First-principles data

Formula, Symmetry, Theory, Result
Fe2O4Zn, R-3m, r2SCAN+U, "energy gain of the lowest magnetic state found (collinear or noncollinear) over the trial's own order 15.2 meV per magnetic atom; energy lowering due to spin noncollinearity with the structure frozen 17.4 meV per magnetic atom; ∠(S_i, S_j) for the closest spins that are neither parallel nor antiparallel 120 degrees; energy gain of noncollinear order over the lowest collinear state 15.2 meV per magnetic atom; noncoplanar stabilization energy relative to the most stable coplanar or collinear spin configuration 0.0 meV per magnetic atom; energy gain of the most stable spin configuration, collinear or otherwise, over ferromagnetic alignment 188 meV per magnetic atom"
MnRhSe3Tl, R3m, r2SCAN, "energy gain of the lowest magnetic state found (collinear or noncollinear) over the trial's own order 18.6 meV per magnetic atom; energy lowering due to spin noncollinearity with the structure frozen 15.1 meV per magnetic atom; ∠(S_i, S_j) for the closest spins that are neither parallel nor antiparallel 120 degrees; energy gain of noncollinear order over the lowest collinear state 13.9 meV per magnetic atom; noncoplanar stabilization energy relative to the most stable coplanar or collinear spin configuration 0.0 meV per magnetic atom; energy gain of the most stable spin configuration, collinear or otherwise, over ferromagnetic alignment 143 meV per magnetic atom"
FeSc2AlO6, P-6m2, r2SCAN+U, "energy gain of the lowest magnetic state found (collinear or noncollinear) over the trial's own order 16.5 meV per magnetic atom; energy lowering due to spin noncollinearity with the structure frozen 21.2 meV per magnetic atom; ∠(S_i, S_j) for the closest spins that are neither parallel nor antiparallel 120 degrees; energy gain of noncollinear order over the lowest collinear state 16.5 meV per magnetic atom; noncoplanar stabilization energy relative to the most stable coplanar or collinear spin configuration 0.0 meV per magnetic atom; energy gain of the most stable spin configuration, collinear or otherwise, over ferromagnetic alignment 256 meV per magnetic atom"
Fe2O3, Cmc21, r2SCAN+U, "energy gain of the lowest magnetic state found (collinear or noncollinear) over the trial's own order 0.0 meV per magnetic atom; energy lowering due to spin noncollinearity with the structure frozen 0.0 meV per magnetic atom; energy gain of noncollinear order over the lowest collinear state 0.0 meV per magnetic atom; noncoplanar stabilization energy relative to the most stable coplanar or collinear spin configuration 0.0 meV per magnetic atom; energy gain of the most stable spin configuration, collinear or otherwise, over ferromagnetic alignment 334 meV per magnetic atom; magnetisation μ₀M with spins free to rotate 0.00 T"
Ag3FeO9RhSc3, P3m1, r2SCAN+U, "energy gain of the lowest magnetic state found (collinear or noncollinear) over the trial's own order 20.8 meV per magnetic atom; energy lowering due to spin noncollinearity with the structure frozen 23.8 meV per magnetic atom; ∠(S_i, S_j) for the closest spins that are neither parallel nor antiparallel 120 degrees; energy gain of noncollinear order over the lowest collinear state 20.8 meV per magnetic atom; noncoplanar stabilization energy relative to the most stable coplanar or collinear spin configuration 0.0 meV per magnetic atom; energy gain of the most stable spin configuration, collinear or otherwise, over ferromagnetic alignment 292 meV per magnetic atom"
Sr2Mn5As4F2, P-4m2, r2SCAN, "energy gain of the lowest magnetic state found (collinear or noncollinear) over the trial's own order 3.9 meV per magnetic atom; energy lowering due to spin noncollinearity with the structure frozen 3.5 meV per magnetic atom; ∠(S_i, S_j) for the closest spins that are neither parallel nor antiparallel 171 degrees; energy gain of noncollinear order over the lowest collinear state 3.9 meV per magnetic atom; noncoplanar stabilization energy relative to the most stable coplanar or collinear spin configuration 0.0 meV per magnetic atom; energy gain of the most stable spin configuration, collinear or otherwise, over ferromagnetic alignment 435 meV per magnetic atom"
double perovskite Ba2MnMoO6, Fm-3m, r2SCAN+U, "energy gain of the lowest magnetic state found (collinear or noncollinear) over the trial's own order 0.0 meV per magnetic atom; energy lowering due to spin noncollinearity with the structure frozen 0.0 meV per magnetic atom; energy gain of noncollinear order over the lowest collinear state 0.0 meV per magnetic atom; noncoplanar stabilization energy relative to the most stable coplanar or collinear spin configuration 0.0 meV per magnetic atom; energy gain of the most stable spin configuration, collinear or otherwise, over ferromagnetic alignment 12 meV per magnetic atom; magnetisation μ₀M with spins free to rotate 0.00 T"
Cr5KS8, C2/m, r2SCAN, "energy gain of the lowest magnetic state found (collinear or noncollinear) over the trial's own order 0.0 meV per magnetic atom; energy lowering due to spin noncollinearity with the structure frozen 0.0 meV per magnetic atom; energy gain of noncollinear order over the lowest collinear state 0.0 meV per magnetic atom; noncoplanar stabilization energy relative to the most stable coplanar or collinear spin configuration 0.0 meV per magnetic atom; energy gain of the most stable spin configuration, collinear or otherwise, over ferromagnetic alignment 12 meV per magnetic atom; magnetisation μ₀M with spins free to rotate 0.00 T"
TlV5Se8, Cm, r2SCAN, "energy gain of the lowest magnetic state found (collinear or noncollinear) over the trial's own order 0.0 meV per magnetic atom; energy lowering due to spin noncollinearity with the structure frozen 0.0 meV per magnetic atom; energy gain of noncollinear order over the lowest collinear state 0.0 meV per magnetic atom; noncoplanar stabilization energy relative to the most stable coplanar or collinear spin configuration 0.0 meV per magnetic atom; energy gain of the most stable spin configuration, collinear or otherwise, over ferromagnetic alignment 0.0 meV per magnetic atom; magnetisation μ₀M with spins free to rotate 0.39 T"
B2MoO6Y, R-3, r2SCAN+U, "energy gain of the lowest magnetic state found (collinear or noncollinear) over the trial's own order 0.0 meV per magnetic atom; energy lowering due to spin noncollinearity with the structure frozen 0.0 meV per magnetic atom; energy gain of noncollinear order over the lowest collinear state 0.0 meV per magnetic atom; noncoplanar stabilization energy relative to the most stable coplanar or collinear spin configuration 0.0 meV per magnetic atom; energy gain of the most stable spin configuration, collinear or otherwise, over ferromagnetic alignment 1 meV per magnetic atom; magnetisation μ₀M with spins free to rotate 0.00 T"
KMn2S4Sc, P-3m1, r2SCAN, "energy gain of the lowest magnetic state found (collinear or noncollinear) over the trial's own order 15.0 meV per magnetic atom; energy lowering due to spin noncollinearity with the structure frozen 14.1 meV per magnetic atom; ∠(S_i, S_j) for the closest spins that are neither parallel nor antiparallel 120 degrees; energy gain of noncollinear order over the lowest collinear state 12.8 meV per magnetic atom; noncoplanar stabilization energy relative to the most stable coplanar or collinear spin configuration 0.0 meV per magnetic atom; energy gain of the most stable spin configuration, collinear or otherwise, over ferromagnetic alignment 134 meV per magnetic atom"
Co2KS4Sc, P-3m1, r2SCAN, "energy gain of the lowest magnetic state found (collinear or noncollinear) over the trial's own order 1.6 meV per magnetic atom; energy lowering due to spin noncollinearity with the structure frozen 1.0 meV per magnetic atom; energy gain of noncollinear order over the lowest collinear state 0.0 meV per magnetic atom; noncoplanar stabilization energy relative to the most stable coplanar or collinear spin configuration 0.0 meV per magnetic atom; energy gain of the most stable spin configuration, collinear or otherwise, over ferromagnetic alignment 88 meV per magnetic atom; magnetisation μ₀M with spins free to rotate 0.00 T"
Mn3WO6, R3, r2SCAN+U, "energy gain of the lowest magnetic state found (collinear or noncollinear) over the trial's own order 0.4 meV per magnetic atom; energy lowering due to spin noncollinearity with the structure frozen 0.0 meV per magnetic atom; ∠(S_i, S_j) for the closest spins that are neither parallel nor antiparallel 84 degrees; energy gain of noncollinear order over the lowest collinear state 0.4 meV per magnetic atom; noncoplanar stabilization energy relative to the most stable coplanar or collinear spin configuration 0.0 meV per magnetic atom; energy gain of the most stable spin configuration, collinear or otherwise, over ferromagnetic alignment 34 meV per magnetic atom"
CdMn3O4, P-43m, r2SCAN+U, "energy gain of the lowest magnetic state found (collinear or noncollinear) over the trial's own order 10.8 meV per magnetic atom; energy lowering due to spin noncollinearity with the structure frozen 12.2 meV per magnetic atom; ∠(S_i, S_j) for the closest spins that are neither parallel nor antiparallel 124 degrees; energy gain of noncollinear order over the lowest collinear state 9.4 meV per magnetic atom; noncoplanar stabilization energy relative to the most stable coplanar or collinear spin configuration 0.0 meV per magnetic atom; energy gain of the most stable spin configuration, collinear or otherwise, over ferromagnetic alignment 111 meV per magnetic atom"
FMnNaO, P3m1, r2SCAN+U, "energy gain of the lowest magnetic state found (collinear or noncollinear) over the trial's own order 12.7 meV per magnetic atom; energy lowering due to spin noncollinearity with the structure frozen 16.0 meV per magnetic atom; ∠(S_i, S_j) for the closest spins that are neither parallel nor antiparallel 120 degrees; energy gain of noncollinear order over the lowest collinear state 12.7 meV per magnetic atom; noncoplanar stabilization energy relative to the most stable coplanar or collinear spin configuration 0.0 meV per magnetic atom; energy gain of the most stable spin configuration, collinear or otherwise, over ferromagnetic alignment 135 meV per magnetic atom"
CoCuKS2, I-4m2, r2SCAN, energy gain of the lowest magnetic state found (collinear or noncollinear) over the trial's own order 0.0 meV per magnetic atom; energy lowering due to spin noncollinearity with the structure frozen 0.0 meV per magnetic atom; energy gain of noncollinear order over the lowest collinear state 0.0 meV per magnetic atom; noncoplanar stabilization energy relative to the most stable coplanar or collinear spin configuration 0.0 meV per magnetic atom; magnetisation μ₀M with spins free to rotate 0.00 T; net moment per magnetic atom from an unconstrained noncollinear calculation 0.00 Bohr magnetons